According to r2SCAN, C diffusion along the Σ13 (510)[001] symmetric tilt grain boundary in fcc Cu (remark: this method missed its lab check) has a ΔE_seg (reference: most stable solute site in bulk Cu, negative = segregation favored) of -1.01 eV.